Computed values

formula; case; theory; ⟨r(Au–N_amine)⟩ [Å]; d_avg(Au–OH₂) [Å]; count of donated hydrogen bonds to outer-sphere water; count of accepted hydrogen bonds from outer-sphere water
aqueous [Au(C2H8N2)(H2O)2]³⁺; "square planar, singlet, ligand bound by 2 amine N; ligand, in any protonation state: ethylenediamine"; B3LYP-D4/C-PCM with 12 explicit outer waters; 2.023; 2.038; 8; 0.00